Simulation summary

ordered Sn$_{0.25}$Si$_{0.75}$ (space group Pmn2$_{1}$, No. 31) by GLLB-SC → calculated E$_{g}$ 0.52 eV